Computed values

| compound | system | theory | remark | result |
|---|---|---|---|---|
| reduced-density amorphous InGaZnO4 (ρ = 4.75 g cm⁻³) | Zn atom (bonded to 4 O at 1.89 to 2.09 Å), quenched structure 1, no defects | LAK on r²SCAN geometries | such values missed their lab check; a learned potential made the glass | C_Q(⁶⁷Zn) 26.5 MHz |
| amorphous Ga-Zn oxide (Ga:Zn = 1:5) | Zn atom (with a share of the trapped electrons; neighbours O at 1.95, 1.98 and 2.37 Å; nearest metal Zn at 2.41 Å; 2.38 Å from the defect) at interstitial H (charge -1; as a hydroxyl; nearest metals Zn at 2.4 Å, Zn at 2.4 Å, Zn at 2.6 Å, Zn at 2.6 Å and Zn at 2.7 Å) | HSE06 on r²SCAN geometries | such values missed their lab check; a learned potential made the glass; metals trap two of the electrons, and in HSE06 such forms are almost never as stable as charge +1; includes a lasting rearrangement of the glass | C_Q(⁶⁷Zn) 35.2 MHz; asymmetry ηQ of the quadrupole coupling tensor 0.66 |
| amorphous In-Ga-Zn-O (In:Ga:Zn = 3:1:2) | Zn atom (bonded to 4 O; 3.67 Å from the defect) at an O vacancy holding one H (charge +1; as H on metal; the missing O was bonded to 3 In; nearest metals In at 2.1 Å, In at 2.2 Å, In at 2.6 Å, Zn at 3.3 Å and Zn at 3.5 Å) | HSE06 on r²SCAN geometries | such values missed their lab check; a learned potential made the glass | C_Q(⁶⁷Zn) -22.1 MHz |
| amorphous In-Ga-Zn-O (In:Ga:Zn = 1:1:4) | Zn atom (bonded to 4 O; 2.04 Å from the defect) at an O vacancy (charge +2; the missing O was bonded to 4 Zn; nearest metals Zn at 2.0 Å, Zn at 2.1 Å, Zn at 2.2 Å, Zn at 2.8 Å and Zn at 3.3 Å) | HSE06 on r²SCAN geometries | such values missed their lab check; a learned potential made the glass | C_Q(⁶⁷Zn) -14.7 MHz |
| amorphous In-Ga-Zn-O (In:Ga:Zn = 1:3:6) | Zn atom (bonded to 4 O and 1 H; to 4 O without the defect; 1.83 Å from the defect) at an O vacancy holding one H (charge -1; as H on metal; the missing O was bonded to 1 In and 2 Zn; nearest metals Zn at 1.8 Å, In at 2.1 Å, Zn at 2.8 Å, Zn at 2.8 Å and Zn at 3.0 Å) | HSE06 on r²SCAN geometries | such values missed their lab check; a learned potential made the glass; it may ionize in a larger cell; metals trap two of the electrons, and in HSE06 such forms are almost never as stable as charge +1 | C_Q(⁶⁷Zn) -11.2 MHz |